formula & symmetry & theory & volume per atom [Å³/atom] \\
\hline
BaSiO3 & Pbcm & r²SCAN+rVV10 & 14.2 \\